With r2SCAN meta-GGA, we obtain for tetragonal Ca₂PtSi₂ [No. 127] a mean imaginary part of the interband dielectric function from 800 to 2500 nm of 14.
With r²SCAN+rVV10, we obtain for triclinic C₁₈H₁₄CuN₈ [No. 2] a C11 of 14.2 GPa, a C12 of 11.8 GPa, a C13 of 7.7 GPa, a C22 of 33.6 GPa, a C23 of 9.2 GPa and a C33 of 22.7 GPa.
Calculations on hexagonal Sc₄GaGeC₂ [No. 187] with r2SCAN meta-GGA yield a mean Sc Bader volume of 10.7 Å³, a mean Ga Bader volume of 29.8 Å³, a mean Ge Bader volume of 28.3 Å³ and a mean C Bader volume of 17.4 Å³.
Calculations on Ba4Si2Te5Se3 [P1] with r²SCAN+rVV10 yield a theoretical rate of change of the minimum vertical gap with the natural logarithm of volume of 1.17 eV and an inverse volume compressibility of 29.0 GPa.